First-principles data

PtCo₄Mo (space group F-43m), +3% biaxial strain in the (001) plane, other dimensions held
functional: PBEsol+DMFT
largest lasting moment of a d shell in the paramagnet: 0.580 μB
largest instantaneous moment of a d shell: 1.821 μB
mass enhancement of the quasiparticles: 1.820

Co₁₂Ti₃Ta (space group Immm), at 4.5 GPa
functional: PBEsol+DMFT
largest lasting moment of a d shell in the paramagnet: 0.501 μB
largest instantaneous moment of a d shell: 1.620 μB
mass enhancement of the quasiparticles: 1.772

AlCrF₆ (space group Fm-3m), on the lattice of MoAlF6
functional: PBEsol+DMFT
largest lasting moment of a d shell in the paramagnet: 2.963 μB
largest instantaneous moment of a d shell: 3.036 μB

SnRh₆Mo (space group P4/mmm)
functional: PBEsol+DMFT
largest lasting moment of a d shell in the paramagnet: 0.095 μB
largest instantaneous moment of a d shell: 1.776 μB
mass enhancement of the quasiparticles: 1.156

Pd₂TeSeS₂ (space group P1)
functional: PBEsol+DMFT
largest lasting moment of a d shell in the paramagnet: 0.016 μB
largest instantaneous moment of a d shell: 0.821 μB

YFe2N6 (space group P6/mmm)
functional: PBEsol+DMFT
largest lasting moment of a d shell in the paramagnet: 0.102 μB
largest instantaneous moment of a d shell: 1.566 μB
mass enhancement of the quasiparticles: 1.167

TiNbCo5Ni (space group Pmm2)
functional: PBEsol+DMFT
largest lasting moment of a d shell in the paramagnet: 0.408 μB
largest instantaneous moment of a d shell: 1.734 μB
mass enhancement of the quasiparticles: 1.623

Pt₁₂CuMnTa₂ (space group I4/mmm), +1% biaxial strain in the (001) plane
functional: PBEsol+DMFT
largest lasting moment of a d shell in the paramagnet: 4.080 μB
largest instantaneous moment of a d shell: 4.162 μB

Pt₂CoCr (space group P4/mmm), +3% biaxial strain in the (001) plane
functional: PBEsol+DMFT
largest lasting moment of a d shell in the paramagnet: 3.204 μB
largest instantaneous moment of a d shell: 3.535 μB

Au₂Ni₇ (space group P-62m)
functional: PBEsol+DMFT
largest lasting moment of a d shell in the paramagnet: 0.400 μB
largest instantaneous moment of a d shell: 1.040 μB
mass enhancement of the quasiparticles: 2.592

CrV₂NbN₄ (space group Cmmm)
functional: PBEsol+DMFT
largest lasting moment of a d shell in the paramagnet: 2.090 μB
largest instantaneous moment of a d shell: 2.558 μB

CrTaGe (space group P-62m)
functional: PBEsol+DMFT
largest lasting moment of a d shell in the paramagnet: 0.279 μB
largest instantaneous moment of a d shell: 1.944 μB
mass enhancement of the quasiparticles: 1.280